hydroxylated monoclinic HfO2(001) surface (7.6 bridging OH/nm²), C atom (bonded to H and 2 C; one of 3 alike) of intact adsorbed pyridine, coverage 0.95 per nm²; HSE06 ΔSCF on r2SCAN+rVV10 geometries (remark: its lab check passed, but had no case like this); core-level C 1s binding energy (from the vacuum level of the adsorbate-free surface, calibrated to one measured line): 290.78 eV